Computed values

## tantalum diboride (TaB2) (P6/mmm, No. 191), aluminum at the tantalum position
PBEsol on r²SCAN geometries results
remark: not checked against measurements
solution energy of Al relative to bulk Al and bulk Ta: 2.16 eV

## atomic I adsorbed on Si-terminated MnP-type RhSi(011) (axes b < a < c)
rev-vdW-DF2 results
remark: this method missed its lab check on binding energies
harmonic-oscillator adsorption free energy at 10 Pa, 200 °C: -1.58 eV
harmonic-oscillator adsorption free energy at 10 Pa, 300 °C: -1.38 eV
harmonic-oscillator adsorption free energy at 10 Pa, 400 °C: -1.17 eV

## Si-terminated fluorite NiSi2(111) / C11b WSi2(110) junction, listed bottom to top, 4:3 surface-cell match, strain ≤ 1.6%, close-packed rows parallel
r²SCAN results
remark: an idealized interface
net Bader charge of the lower NiSi2 layer normalised by area: -1.6 e/nm²
net charge per unit area of the upper WSi2 from Bader analysis: 1.6 e/nm²

## SiMe4 adsorbed on β-Si3N4(0001) with 6.0 NH2 and 6.0 NH per nm², not dissociated, surface concentration 0.67E14 cm-2
RPBE-D3//r²SCAN+rVV10 results
remark: not checked against measurements
adsorption energy, negative when adsorption is favourable: -0.46 eV

## a-InGaZnO (In:Ga:Zn = 5:1:3), O atom (neighbours Zn at 1.91 Å (which has 4 O), In at 2.07 Å (5 O), In at 2.18 Å (6 O); 2.35 Å from the defect) at an O vacancy holding one H (charge +1; as H on metal; the missing O was bonded to 2 In, 1 Ga and 1 Zn; nearest metals In at 2.0 Å, In at 2.2 Å, Zn at 2.5 Å, Ga at 2.8 Å and Zn at 3.6 Å)
r²SCAN results
remark: not checked against measurements; a learned potential made the glass; the structure isn't a minimum in HSE06; without the cell's charged background, about 0.2 eV higher per unit of positive charge; with the core hole its sign may differ
O 1s binding energy shift in the initial-state approximation, relative to the O mean in the pristine film: -0.34 eV
change in the atom's initial-state O 1s binding energy on introducing the defect: 0.42 eV

## 2L GaS in the parallel AbbA BccB structure, bottom-up stacking notation, uppercase anions, clamped-ion calculation in an external out-of-plane field D/ε0 (up is positive), top-minus-bottom vacuum potential difference with the external ramp removed
LDA results
remark: not checked against measurements
step in electrostatic potential at an applied E-field of 2 V nm⁻¹: 2500.1 mV

## Mo in place of one Ir atom 2.2 Å below the Ir(111) surface
rev-vdW-DF2 results
height h of Mo above the top atoms of the bare surface: -2.12 Å
off-centre displacement of the molybdenum atom: 0.06 Å
Mo–Ir nearest-neighbour distance: 2.64 Å
Bader charge of the molybdenum atom: 1.16 e
greatest distance moved by a host atom: 0.04 Å

## gaseous W(OMe)2⁻, quartet, anion of: dimethoxotungsten
B2GP-PLYP-D3(BJ)//ωB97X-D3(BJ) results
remark: the ion is at best metastable
electronic energy difference E(doublet) − E(quartet): 0.09 eV

## dissociative electron ionisation of an isolated VO2F molecule into VO2⁺, atomic fluorine and 2 outgoing electrons
CCSD(T)//ωB97X-D3(BJ) results
remark: not checked against measurements; some of this molecule's thresholds have a large triples correction
thermodynamic threshold energy at 0 K: 14.22 eV

## zinc-blende GeSi (F-43m, No. 216), cadmium at the germanium position
DD-RSH-CAM results
remark: a charge may not be stable
zero-phonon energy for hole capture at a centre of charge -1: 0.58 eV
d_FC (hole capture, initial charge state -1): 0.08 eV
⟨ħω⟩ (h⁺ capture, initial q = -1): 40 meV
lower bound on the Huang–Rhys factor S for hole capture in charge state -1: 2.1
classical barrier for nonradiative hole capture in charge state -1: 0.73 eV
peak emission energy E_em for hole capture at charge -1 (if radiative): 0.49 eV

## reaction AlCpI* → AlI* + (Cp)* on Al-terminated Al3Ta(110)
harmonic transition-state theory on RPBE//rev-vdW-DF2 results
remark: the surface itself rearranges
log10(k_rev/s⁻¹) at 300 °C, per site at unit coverages: 9.7

## reaction Ge(OH)3-GeH3 + HF2⁻ (Ge-Ge cleavage, aqueous, Ge cluster model), associative pathway, 3 additional explicit waters, etchant concentration 1 mol/L
PBE0-D3(BJ)/SMD//B3LYP-D4 results
remark: this method missed its lab check
ΔG(separated reactants → reactant complex) at 25 °C: 15.1 kJ/mol
Gibbs free energy change at 25 °C from the separated reactants to transition state 1 (Ge-F bond-forming step): 47.5 kJ/mol
G(first intermediate, adduct) − G(separated reactants) at 25 °C: 39.3 kJ/mol
free energy of the Ge–Ge cleavage transition state TS2 at 25 °C relative to the reactants at infinite separation: 135.4 kJ/mol
relative Gibbs energy ΔG of INT2 (bond cleaved, incoming group bound to the central atom, 25 °C, separated reactants as zero): 128.4 kJ/mol
Gibbs free energy of TS3 (H transfer) relative to the separated reactants at 25 °C: 125.7 kJ/mol

## one Hf-for-Si substitution 1.5 Å deep in IrSi(011) with Si termination, lattice constants ordered b < a < c
BEEF-vdW on rescaled rev-vdW-DF2 geometries results
remark: the same calculation in rev-vdW-DF2 missed its lab check on pure metals; a whole plane shifted sideways, so it may depend on the slab's size; reference state: a whole plane shifted sideways, so it may depend on the slab's size
energy of segregation from the corresponding site 4.5 Å deep to this site (negative if favorable): 0.09 eV

## gaseous SiH3(Me-amd), name: (N,N'-dimethylacetamidinato)silane
B2GP-PLYP-D3(BJ)//ωB97X-D3(BJ) results
remark: not checked against measurements
vertical IP: 8.24 eV
AIE (cation rearranges): 7.19 eV

## isolated slab with 6 metal-atom layers built from bulk ferroelectric Pca21 Hf0.5Zr0.5O2 in the (010) orientation, polarization along the c axis, alternating Hf/Zr layers, coverage of 2 HCl per 27 Å² on each surface
HSE06 on r²SCAN+rVV10 geometries results
remark: not checked against measurements
surface formation energy (mean of both faces, relative to the crystal and free HCl at 0 K): -0.17 J/m^2
formation energy relative to monoclinic P21/c bulk and gas-phase HCl at 0 K: 20.0 meV per cation
energy of the parent bulk crystal relative to the bulk monoclinic (P21/c) phase: 66.5 meV per cation
integral adsorption energy per HCl, starting from the uncovered film (negative for exothermic uptake): -1.655 eV

## the gas-phase dissociative electron attachment e⁻ + SnCl(OEt) → SnCl⁻ + OEt
CCSD(T)//ωB97X-D3(BJ) results
remark: not checked against measurements; a structure keeps a stray imaginary mode
thermodynamic threshold energy at 0 K: 2.18 eV

## zinc selenide (ZnSe) (F-43m, No. 216), coherent (111) twin boundary, rotation twin
HSE06 on r²SCAN geometries results
potential energy offset for electrons across the fault, cation-face side minus anion-face side: 0.009 eV

## C6H19N4⁺ in aqueous solution, singlet, protonated at amine N; ligand, in any protonation state: triethylenetetramine
ωB97M-V/SMD//B3LYP-D4 with 12 explicit outer waters results
average total IAO charge on the outer-sphere water molecules: -0.14 e

## V_O defect in the interface region of a-Al2O3 on a-InGaZn4O7, mixed Ga/In/Zn coordination (1/1/2), 6.4 Å inside a-InGaZn4O7 from interface 1
TASK results
remark: one site in one model; a metastable level in HSE06; the same calculation in HSE06 missed its lab check
+1/0 trap level above the valence band edge of amorphous InGaZn4O7: 1.10 eV

## θ-TaN(0001), with a full layer of NH in the places of the next N, HfCl4 adsorbed, 0.89 nm² supercell
transition-state theory on rev-vdW-DF2//r²SCAN+rVV10 results
remark: not checked against measurements; its electronic state is in doubt
Arrhenius activation energy E_a,des for desorption of the intact molecule, T = 250 °C: 1.06 eV
base-10 logarithm of the rate constant for desorption of the intact molecule in s⁻¹ at 150 °C: 4.9
base-10 logarithm of the rate constant for desorption of the intact molecule in s⁻¹ at 250 °C: 7.4
base-10 logarithm of the rate constant for desorption of the intact molecule in s⁻¹ at 350 °C: 9.0
base-10 logarithm of the rate constant for desorption of the intact molecule in s⁻¹ at 450 °C: 10.1

## gaseous LaCp3, name: tris(cyclopentadienyl)lanthanum
ωB97M-V//ωB97X-D3(BJ) results
remark: not checked against measurements
adiabatic ionisation energy: 7.48 eV
EA_v: 0.16 eV
adiabatic electron affinity E_ea: 0.37 eV
vertical photodetachment energy of the anion: 0.29 eV

## the aqueous cleavage of the Si-O bond of Si(CH3)2F-OSiH3 (a cluster model of a low-k organosilicate) by F⁻, 3 further explicit waters, etchant at 1 mol/L, associative path
LC-ωPBE-D3(BJ)/SMD//B3LYP-D4 results
remark: this method missed its lab check
ΔG(separated reactants → reactant complex) at 25 °C: 43.0 kJ/mol
Gibbs free energy change at 25 °C from the separated reactants to transition state 1 (Si-F bond-forming step): 58.7 kJ/mol
Gibbs free energy of the intermediate (adduct) relative to the separated reactants at 25 °C: 46.3 kJ/mol
Gibbs free energy change ΔG on going from the separated reactants to the second TS (Si–O scission) at 25 °C: 82.9 kJ/mol
product-complex free energy at 25 °C, referenced to the free reactants: 58.2 kJ/mol

## gas-phase DEA channel Bi(SiH3)3 + e⁻ → Bi(SiH3)2⁻ + SiH3
ωB97M-V//ωB97X-D3(BJ) results
remark: not checked against measurements
thermodynamic threshold energy at 0 K: 0.41 eV

## α-cristobalite SiO2(101) with 4.9 Cl per nm², etch step (*O)3SiCl + HF(g) → (*O)3SiF + HCl(g) (HF replacing Cl), 1.63 nm² cell
transition-state theory on RPBE//r²SCAN+rVV10 results
remark: r2SCAN+rVV10 missed its lab check on barriers
log10 of the elementary-step rate per free surface site in s⁻¹ from the gas at p = 1 Torr and T = 25 °C: -20.7
log10 of the elementary-step rate per free surface site in s⁻¹ from the gas at p = 1 Torr and T = 250 °C: -10.8
log10 of the elementary-step rate per free surface site in s⁻¹ from the gas at p = 1 Torr and T = 600 °C: -5.4

## elementary step CH3CH2CH* + * → CH3CH2C* + H* on Ru(10-15)
harmonic transition-state theory on rev-vdW-DF2 results
remark: this method missed its lab check on barriers
log10 of the forward rate constant in s⁻¹ at 200 °C: 12.5
log10 of the forward rate constant in s⁻¹ at 300 °C: 12.6
log10 of the forward rate constant in s⁻¹ at 400 °C: 12.6
log10(k_rev/s⁻¹) at 300 °C, per site at unit coverages: 5.9

## single Rh adatom on a 1.5% biaxially compressed Rh(111) surface
transition-state theory on RPBE with PBEsol's prefactor results
remark: not checked against measurements
single-path hopping rate in the most favorable direction at 25 °C: 8.3e+09 s⁻¹
single-path hopping rate in the most favorable direction at 100 °C: 2.5e+10 s⁻¹
single-path hopping rate in the most favorable direction at 250 °C: 8.7e+10 s⁻¹

## 4H-silicon carbide (P6_3mc, No. 186), oxygen at the carbon position, 4H polytype, charge 0, on the C site with 4 Si at 1.89 Å, atom: C with 4 Si at 1.90 to 1.91 Å, 3.1 Å from the defect
r²SCAN results
ground-state Bader charge of C: -2.71 e
Δq_Bader(C) relative to the pristine bulk: 0.02 e

## sellaite (magnesium fluoride), chlorine interstitial
HSE06 results
minimum Cl–F interatomic distance in charge state +1: 1.77 Å
minimum Cl–Mg interatomic distance in charge state -1: 2.30 Å

## non-crystalline Al2O3 with 7.2 surface OH groups per square nanometer, reaction [C2H2N3]* + Mo(CO)6 → [C2H2N3]Mo(CO)5* + CO at a full inhibitor layer of 1,2,4-triazole (bound by triazole + OH* → C2H2N3* + H2O; 2.7 per nm²), 1.11 nm² supercell
ωB97M-V//r²SCAN+rVV10 results
remark: not checked against measurements; one patch of a glass that a learned potential made; the slab has a lower form
reaction energy from the separated reactants to the adsorbed products: 0.07 eV
overall energy change of reaction from isolated reactants to isolated products: 0.28 eV

## reaction Ni(tmeda)Cl2* → Ni(tmeda)Cl* + Cl* on Ni-terminated δ-Ni2Si(100) (axes b < a < c), tmeda: tetramethylethylenediamine
rev-vdW-DF2 results
remark: this method missed its lab check
E_a from the adsorbed reactant: 0.33 eV
energy of the activated complex relative to the reactant in the gas phase: -2.26 eV

## clean GaN(10-10), reacted SiMe3Cl (split into C2H6ClSi (on Ga and N) and CH3 (on Ga)), areal coverage of 1.01 per square nanometer
r²SCAN on r²SCAN+rVV10 geometries results
remark: other products may be lower
adsorbate-induced vacuum level shift relative to the adsorbate-free surface: -0.56 eV

## HfF4 in the amorphous phase, reaction Hf* + 4 F* + 3 HI(g) → Hf vacancy + HfFI3(g) + 3 HF(g) at a top Hf atom (originally bonded to 6 F), 1.39 nm² surface cell
r²SCAN+rVV10 results
remark: this method missed its lab check on which materials etch; one site of one small amorphous model
overall reaction energy, normalized per atom removed: 3.97 eV